Computed values

Q: What does rev-vdW-DF2//r²SCAN+rVV10 give for a rearranged form of hydroxylated hexagonal La2O3(0001), with OH, after replacing 7.5 OH per nm² by F (1.20 nm² cell)?
A: The modification-induced vacuum level shift, measured against the potential deep inside the slab is 1.06 eV.